DFT results

Compound & Space group & System & Theory & Remark & E$_{f}$ [eV/atom] & measured \\
\hline
VPd2Pt2 & P4/m & 1 + 1 superlattice & MS-B86bl & doubtful: it includes the strain energy of another functional's geometry & -0.4 & - \\
Zn2InGaP2O2 & Pm & 1 + 1 superlattice & BEEF-vdW & doubtful: it includes the strain energy of another functional's geometry & -0.7 & - \\
orthorhombic Sc$_{3}$PS$_{2}$ & Immm & - & LDA & doubtful: it includes the strain energy of another functional's geometry & -2.1 & - \\
tetragonal Co$_{3}$Ga & I4/mmm & - & MS-PBEl & doubtful: it includes the strain energy of another functional's geometry & -0.2 & - \\
monoclinic Au$_{2}$MnRhS$_{4}$ & P2/c & 2 + 2 superlattice & MACE-MPA-0 (machine-learned potential) & - & -0.3 & - \\
trigonal Ga$_{2}$Al$_{2}$P$_{3}$Sb & P3m1 & - & r2SCAN & - & -0.5 & - \\
A15 V$_{3}$Pd & Pm$\bar{3}$n & - & PET-OMAD-S (machine-learned potential) & - & -0.2 & - \\
tetragonal Ba$_{6}$SnGeO$_{2}$ & P4/mmm & 1 + 1 superlattice & LAK & doubtful: it includes the strain energy of another functional's geometry & -1.5 & - \\
trigonal VMo$_{2}$ & P$\bar{3}$m1 & - & RPA@r2SCAN & - & -0.1 & - \\
trigonal ReWTe$_{4}$ & P$\bar{3}$m1 & 2 + 2 superlattice & HSE06 & doubtful: it includes the strain energy of another functional's geometry & 0.0 & - \\
trigonal YBiO$_{3}$ & P$\bar{3}$m1 & 2 + 2 superlattice & SevenNet-0 (machine-learned potential) & - & -2.3 & - \\
monoclinic Pt$_{2}$Ge$_{2}$TeSe & P2$_{1}$ & 2 + 2 superlattice & LDA & doubtful: it includes the strain energy of another functional's geometry & -0.5 & - \\
tetragonal KCuC$_{2}$ & P4/mmm & - & RPA@r2SCAN & - & 0.2 & - \\
Ba2CuAgSb2 & P-6m2 & 1 + 1 superlattice & r2SCAN+D3(BJ) & doubtful: it includes the strain energy of another functional's geometry & -0.8 & - \\
TiCoRhSi & Cmme & 1 + 1 superlattice & PBEsol & - & -0.8 & - \\
rutile-type cobalt fluoride & - & - & r2SCAN & - & -2.3 & formation enthalpy -671.5 kJ/mol (298.15 K) \\
orthorhombic Hf$_{2}$Al & Cmcm & - & r2SCAN+SOC & doubtful: it includes the strain energy of another functional's geometry & -0.3 & - \\
hexagonal K$_{2}$ScInO$_{4}$ & P$\bar{6}$m2 & 2 + 2 superlattice & r2SCAN & - & -2.4 & - \\
monoclinic Fe$_{2}$Co$_{2}$Ni$_{3}$Pd$_{3}$ & Pm & 1 + 1 superlattice & SevenNet-l3i5 (machine-learned potential) & - & 0.1 & - \\
monoclinic CaCuAuSn$_{2}$ & P2/c & 2 + 2 superlattice & optB88-vdW & doubtful: it includes the strain energy of another functional's geometry & -0.3 & - \\
Mn$_{2}$Ga$_{2}$Se$_{5}$ & - & two-dimensional structure & LDA & not the ground state; doubtful: it includes the strain energy of another functional's geometry & -0.3 & - \\
orthorhombic Zr$_{2}$Al & Cmcm & - & r2SCAN & - & -0.3 & - \\
tetragonal MnNiAl$_{2}$ & P4/mmm & - & RPA@PBEsol & doubtful: it includes the strain energy of another functional's geometry & -0.4 & - \\
orthorhombic ScAlTe$_{3}$ & Pmm2 & 2 + 2 superlattice & SevenNet-0 (machine-learned potential) & - & -0.7 & - \\
orthorhombic Ce$_{2}$IrPtSi$_{2}$ & Imm2 & 1 + 1 superlattice & optB86b-vdW & doubtful: it includes the strain energy of another functional's geometry & -1.0 & - \\
monoclinic SbTeSe & C2/m & - & r2SCAN & - & -0.2 & - \\
monoclinic Mg$_{4}$Y$_{6}$AlZn & P2/c & 2 + 2 superlattice & SevenNet-l3i5 (machine-learned potential) & - & -0.2 & - \\
tetragonal FeIr$_{4}$ZnGa$_{2}$ & P4/mmm & - & LDA & - & -0.3 & - \\
cubic WRu$_{2}$In & Fm$\bar{3}$m & - & HSE06 & - & 0.1 & - \\
trigonal Ba$_{2}$H$_{2}$O$_{2}$BrCl & P3m1 & 1 + 1 superlattice & HSE06 & - & -2.2 & - \\
trigonal MgLuAu$_{2}$Zn$_{2}$ & P$\bar{3}$m1 & - & SevenNet-l3i5 (machine-learned potential) & - & -0.5 & - \\
monoclinic Ir$_{3}$NiAu & P2/c & 2 + 2 superlattice & PBEsol & - & 0.2 & - \\